r2SCAN predicts that tetragonal Al₄RuY₂Ge₂ (I4/mmm) has an electron phonon coupling lambda of 0.40, a three lowest branches share of lambda of 16 %, a superconducting temperature of 0.38 K, a superconducting temperature anisotropic of 0.69 K, a superconducting temperature by McMillan's formula of 0.44 K and a superconducting temperature by Allen and Dynes formula of 0.45 K.
PBEsol+SOC gives tetragonal ZnAu₃Sr₂Ge₄ (P-4m2) an electron phonon coupling lambda of 0.59, a three lowest branches share of lambda of 25 %, a superconducting temperature of 1.4 K, a superconducting temperature anisotropic of 1.4 K, a superconducting temperature by McMillan's formula of 1.6 K and a superconducting temperature by Allen and Dynes formula of 1.7 K.
r2SCAN predicts that tetragonal Nb₃Se₂ (I4/mmm) has an electron phonon coupling lambda of 0.40, a three lowest branches share of lambda of 30 %, a superconducting temperature of 0.34 K, a superconducting temperature anisotropic of 0.45 K, a superconducting temperature by McMillan's formula of 0.39 K and a superconducting temperature by Allen and Dynes formula of 0.40 K.
PBEsol gives TaCrP (Pnma) an electron phonon coupling lambda (carriers by spin, minority) of 0.60 and a transport electron phonon coupling (carriers by spin, minority) of 0.61.
PBEsol+SOC predicts that ZrSnTe (P4/nmm) has an electron phonon coupling lambda of 0.14, a three lowest branches share of lambda of 18 %, a superconducting temperature of 0.00 K, a superconducting temperature anisotropic of 0.00 K, a Sommerfeld coefficient with phonon enhancement of 1.7 mJ/(K² mol of formula units) and a states of both spins at Fermi level of 0.22 per eV per atom.
PBEsol+SOC predicts that Ta3C2 (R-3m) has an electron phonon coupling lambda of 0.35, a three lowest branches share of lambda of 26 %, a superconducting temperature of 0.13 K, a superconducting temperature anisotropic of 0.12 K, a superconducting temperature by McMillan's formula of 0.16 K and a superconducting temperature by Allen and Dynes formula of 0.16 K.
r2SCAN predicts that hexagonal Zr₅Ge₃N (P6₃/mcm) has an electron phonon coupling lambda of 0.40, a three lowest branches share of lambda of 20 %, a superconducting temperature of 0.33 K, a superconducting temperature anisotropic of 0.34 K, a superconducting temperature by McMillan's formula of 0.38 K and a superconducting temperature by Allen and Dynes formula of 0.39 K.
r2SCAN gives Mg₂Sr Laves phase an electron phonon coupling lambda of 0.24, a three lowest branches share of lambda of 15 %, a superconducting temperature of 0.00 K, a superconducting temperature anisotropic of 0.00 K, a Sommerfeld coefficient with phonon enhancement of 5.4 mJ/(K² mol of formula units) and a states of both spins at Fermi level of 0.61 per eV per atom.
r2SCAN predicts that tetragonal AgPd₂La₂ (P4/mbm) has an electron phonon coupling lambda of 0.61, a three lowest branches share of lambda of 20 %, a superconducting temperature of 1.4 K, a superconducting temperature anisotropic of 1.9 K, a superconducting temperature by McMillan's formula of 1.5 K and a superconducting temperature by Allen and Dynes formula of 1.6 K.
As measured, IrMo (Pmma) has a superconducting temperature of 8.8 K (atomically ordered). PBEsol+SOC predicts that B19 IrMo (Pmma) has an electron phonon coupling lambda of 0.45, a three lowest branches share of lambda of 23 %, a superconducting temperature of 0.91 K, a superconducting temperature anisotropic of 1.1 K, a superconducting temperature by McMillan's formula of 1.0 K and a superconducting temperature by Allen and Dynes formula of 1.0 K.
r2SCAN predicts that tetragonal Ga₂InLa₃ (P4/mmm) has an electron phonon coupling lambda of 0.36, a three lowest branches share of lambda of 40 %, a superconducting temperature of 0.00 K, a superconducting temperature anisotropic of 0.00 K, a Sommerfeld coefficient with phonon enhancement of 8.0 mJ/(K² mol of formula units) and a states of both spins at Fermi level of 0.42 per eV per atom.
r2SCAN predicts that cubic ScPd₆O₈ (Fm-3m) has an electron phonon coupling lambda of 0.13, a three lowest branches share of lambda of 50 %, a superconducting temperature of 0.00 K, a superconducting temperature anisotropic of 0.00 K, a Sommerfeld coefficient with phonon enhancement of 23 mJ/(K² mol of formula units) and a states of both spins at Fermi level of 0.56 per eV per atom.
r2SCAN predicts that NdAg2Si2 (I4/mmm) has an electron phonon coupling lambda of 0.22, a three lowest branches share of lambda of 18 %, a superconducting temperature without 4f moments of 0.00 K, a superconducting temperature anisotropic without 4f moments of 0.00 K, a Sommerfeld coefficient with phonon enhancement of 3.0 mJ/(K² mol of formula units) and a states of both spins at Fermi level of 0.21 per eV per atom.
r2SCAN gives Y3Cu4Ge4 (Immm) an electron phonon coupling lambda of 0.18, a three lowest branches share of lambda of 18 %, a superconducting temperature of 0.00 K, a superconducting temperature anisotropic of 0.00 K, a Sommerfeld coefficient with phonon enhancement of 5.7 mJ/(K² mol of formula units) and a states of both spins at Fermi level of 0.19 per eV per atom.
r2SCAN gives hexagonal Al₃Ni₂Lu (P6/mmm) an electron phonon coupling lambda of 0.24, a three lowest branches share of lambda of 17 %, a superconducting temperature of 0.00 K, a superconducting temperature anisotropic of 0.00 K, a Sommerfeld coefficient with phonon enhancement of 6.6 mJ/(K² mol of formula units) and a states of both spins at Fermi level of 0.38 per eV per atom.
r2SCAN gives La2Ni2Zn (Immm) an electron phonon coupling lambda of 0.77, a three lowest branches share of lambda of 41 %, a superconducting temperature of 3.4 K, a superconducting temperature anisotropic of 3.7 K, a superconducting temperature by McMillan's formula of 3.6 K and a superconducting temperature by Allen and Dynes formula of 3.8 K.
Experimentally, PtSi (B31, Pnma) has a superconducting temperature of 0.88 K. r2SCAN gives orthorhombic PtSi (Cmcm) an electron phonon coupling lambda of 0.45, a three lowest branches share of lambda of 50 %, a superconducting temperature of 0.52 K, a superconducting temperature anisotropic of 0.69 K, a superconducting temperature by McMillan's formula of 0.69 K and a superconducting temperature by Allen and Dynes formula of 0.70 K.
PBEsol predicts that WCo7 (P-6m2) has an electron phonon coupling lambda (carriers by spin, minority) of 0.41 and a transport electron phonon coupling (carriers by spin, minority) of 0.44.
r2SCAN predicts that tetragonal Pd₂YGe₂ (I4/mmm) has an electron phonon coupling lambda of 0.51, a three lowest branches share of lambda of 44 %, a superconducting temperature of 0.95 K, a superconducting temperature anisotropic of 1.0 K, a superconducting temperature by McMillan's formula of 1.1 K and a superconducting temperature by Allen and Dynes formula of 1.1 K.
r2SCAN predicts that orthorhombic Sn₂CuBa (Cmcm) has an electron phonon coupling lambda of 0.47, a three lowest branches share of lambda of 31 %, a superconducting temperature of 0.50 K, a superconducting temperature anisotropic of 0.55 K, a superconducting temperature by McMillan's formula of 0.56 K and a superconducting temperature by Allen and Dynes formula of 0.57 K.
PBEsol gives Fe2AlB2 (Cmmm) an electron phonon coupling lambda (carriers by spin, minority) of 0.84 and a transport electron phonon coupling (carriers by spin, minority) of 0.95.
r2SCAN predicts that rhombohedral Sc₂AsTe (R-3m) has an electron phonon coupling lambda of 0.26, a three lowest branches share of lambda of 21 %, a superconducting temperature of 0.00 K, a superconducting temperature anisotropic of 0.00 K, a Sommerfeld coefficient with phonon enhancement of 5.7 mJ/(K² mol of formula units) and a states of both spins at Fermi level of 0.48 per eV per atom.
r2SCAN gives tetragonal Rh₂LaB₂C (I4/mmm) an electron phonon coupling lambda of 0.30, a three lowest branches share of lambda of 37 %, a superconducting temperature of 0.00 K, a superconducting temperature anisotropic of 0.00 K, a Sommerfeld coefficient with phonon enhancement of 5.7 mJ/(K² mol of formula units) and a states of both spins at Fermi level of 0.31 per eV per atom.
r2SCAN predicts that hexagonal Ni₂Si (P-62m) has an electron phonon coupling lambda of 0.21, a three lowest branches share of lambda of 26 %, a superconducting temperature of 0.00 K, a superconducting temperature anisotropic of 0.00 K, a Sommerfeld coefficient with phonon enhancement of 2.6 mJ/(K² mol of formula units) and a states of both spins at Fermi level of 0.30 per eV per atom.